Simulation summary

formula  symmetry  case  method  result
O2SbSc2  I4/mmm  -  r2SCAN meta-GGA  volume 16.5 Å³ per atom
ClTeY  P4/nmm  -  vdW-DF-C09  volume 24.6 Å³ per atom
Ag2In2SSeTe2  C2  -  MS-PBEl  hole mass (harmonic mean over directions) 0.132 m_e
Cl2F2La2Se  R-3m  +2.4% uniaxial strain along [1-100]  r2SCAN+D3(BJ)  lowest optical phonon at the zone centre (negative if imaginary) 54.16 cm⁻¹
CHf2Si  P63/mmc  -  mBEEF  energy of formation -0.82 eV per atom
PtSr2Zn  R3m  -  PET-OMAD-S (machine-learned potential)  shear modulus (Hill average) 16.56 GPa; Young's modulus (Hill average) 42.32 GPa; elastic constant C11 69.97 GPa; elastic constant C12 33.07 GPa; elastic constant C13 11.83 GPa; elastic constant C33 46.24 GPa
Cl6LiRbSn  P312  -1.6% biaxial strain in the (0001) plane  r2SCAN meta-GGA  volume 29.7 Å³ per atom
tetragonal lead titanium oxide  P4mm  -  DSH  calculated smallest direct gap 4.301 eV
O5SeSrZn  C2/c  -  HSE06 hybrid DFT  mean distance from the Se site to its 6 nearest neighbours 1.802 Å
SnGeTe  P4/nmm  -  MACE-MPA-0 (machine-learned potential)  bulk modulus 25 GPa
Ge4OS7  P1  -  DFT (PBEsol)  bulk modulus 20 GPa
anti-rutile dititanium nitride  -  -3% biaxial strain in the (110) plane, other dimensions held  DFT (PBEsol)  lowest optical phonon at the zone centre (negative if imaginary) 53.80 cm⁻¹